optB88-vdW//rev-vdW-DF2 predicts that IrO(MeCp) adsorbed on Ir(100) (remark: the same calculation in rev-vdW-DF2 missed its lab check; an adsorbate's ring lies on the surface, and has nearly left its metal) has a formation energy (reference phases: Ir(s), CH4(g), H2O(g), H2(g)) of 4.87 eV.
rev-vdW-DF2 predicts that HCOO* on CH2CHCH2-precovered Rh(211), 2.8 CH2CHCH2 nm⁻² (in-plane cell area 1.07 nm²) (remark: this method missed its lab check on clean surfaces) has an E_f [H2O(g)/CH4(g)/H2(g) reference] of 1.01 eV and an adsorption energy difference from the bare surface (positive if weaker) of 0.31 eV.
RPBE//rev-vdW-DF2 gives CH2 adsorbed on the Ru(0001) surface precovered with 5.9 × 10^14 Cl atoms/cm² (in-plane cell area 1.02 nm²) (remark: the same calculation in rev-vdW-DF2 missed its lab check on clean surfaces) an energy of formation from CH4(g) and H2(g) of 1.28 eV and an adsorption energy difference from the bare surface (positive if weaker) of 0.34 eV.
RPBE//rev-vdW-DF2 gives CHCHNH adsorbed on Al-terminated Ni2Al3(10-11) (remark: the same calculation in rev-vdW-DF2 missed its lab check) an E_f [CH4(g)/NH3(g)/H2(g) reference] of 1.70 eV.
r2SCAN+rVV10//rev-vdW-DF2 predicts that adsorbed SiH3SiHSiH3 on CoSi(100) (mixed Co/Si termination, CH2CHCH2 precoverage 3.4 nm⁻²) (in-plane cell area 1.17 nm²) (remark: the same calculation in rev-vdW-DF2 missed its lab check on clean surfaces; the layer rearranges into a higher form than its reference, and a lower one may exist; the slab's lower magnetic state isn't used) has an energy of formation from SiH4(g) and H2(g) of -1.34 eV and an adsorption energy difference from the bare surface (positive if weaker) of 2.61 eV.
DD-PBE0 predicts that the O-site F dopant in amorphous InGaZnO (In/Ga/Zn = 2/3/1) (O site coordinated by one Ga (1.91 Å), two Zn (1.95, 1.98 Å) and one In (2.20 Å) in the pristine host, Fermi level at CBM, relative to ½F2 and ½O2) (remark: a learned potential made the glass; not checked against measurements; one site in one model; a lower form of another sort isn't counted) has a formation energy in charge state +1 of -0.01 eV.
r2SCAN+rVV10//rev-vdW-DF2 predicts that CH2C(CH)N* on Co/Si-terminated CoSi2(110) (remark: the same calculation in rev-vdW-DF2 missed its lab check) has an E_f [CH4(g)/NH3(g)/H2(g) reference] of 2.68 eV.
HISS gives nitrogen substituting for oxygen near the interface of amorphous Al2O3 on amorphous InGaZnO4 (1.4 Å into the amorphous Al2O3 from interface 2, at a site bonded to 3 Al, Fermi level at the VBM of amorphous InGaZnO4, against N2 molecules and O2 molecules) (remark: one site in one model; includes a wider rearrangement of the stack; not converged with the cell's size; an unsure charge correction; not checked against measurements) a defect formation energy in charge state +5 of -4.99 eV and a defect formation energy in charge state +4 of -3.28 eV.
optB88-vdW//rev-vdW-DF2 gives RuF2* on Al/Ru-terminated RuAl(110) (remark: the same calculation in rev-vdW-DF2 missed its lab check) a formation energy referenced to solid Ru and gas-phase HF and H2 of -0.58 eV.
r²SCAN predicts that In on Hf's site near the interface of amorphous HfO2 on amorphous InGa3Zn2O8 (0.4 Å into the amorphous HfO2 from interface 1, at a site bonded to 6 O, Fermi level at the VBM of amorphous InGa3Zn2O8, against tetragonal In and hcp Hf) (remark: one site in one model; not checked against measurements) has a defect formation energy in charge state -1 of 8.00 eV.
RPBE//rev-vdW-DF2 predicts that CHCHCCC adsorbed on Al/Cu-terminated η2-CuAl(001) (axes b < c < a) (remark: the same calculation in rev-vdW-DF2 missed its lab check) has an energy of formation from CH4(g) and H2(g) of 8.88 eV.
HISS gives chlorine interstitial (Cl_i) in low-density amorphous InGaZnO4, density 5.24 g/cc (for EF at the CB minimum and ½Cl2 as the reservoir, at the position where Cl settles at charge -1 as chloride, with bond distances of 2.52 Å to Zn and of 2.70 and 2.87 Å to In) (remark: a learned potential made the glass; not checked against measurements; one site in one model; includes a lasting rearrangement of the glass) a formation energy in charge state -1 of -2.00 eV.